Computed values

Task: estimate the HSE06+D3(BJ)//r2SCAN+rVV10 result for a 2-atom Ru nanocluster on the Si(100)-(2×1) surface whose dimer atoms are each terminated by one H (energetically lowest form found, including reactive binding to the surface) (remark: the same calculation in r2SCAN+rVV10 missed its lab check; an atom lies within the surface; it reacts with the surface, and a lower structure may well be missing).
Answer: binding energy per atom against isolated adatoms (positive if bound) 0.22 eV and binding energy per atom against free atoms (positive if bound) 4.38 eV